DFT results

gaseous ZrS2, name: zirconium disulfide
functional: ωB97M-V//ωB97X-D3(BJ)
Zr 5s share of the extra electron's orbital in the relaxed anion: 56 %
Zr 4d share of the extra electron's orbital in the relaxed anion: 29 %
share of the extra electron's orbital in the relaxed anion that lies outside the free atoms' occupied shells: 10 %
root-mean-square radius of the extra electron's orbital in the relaxed anion: 2.0 Å

gaseous ZrOI, name: iodooxozirconium
functional: ωB97M-V//ωB97X-D3(BJ)
remark: spin-contaminated
Zr 5s share of the extra electron's orbital in the relaxed anion: 63 %
Zr 4d share of the extra electron's orbital in the relaxed anion: 13 %
share of the extra electron's orbital in the relaxed anion that lies outside the free atoms' occupied shells: 17 %
root-mean-square radius of the extra electron's orbital in the relaxed anion: 2.3 Å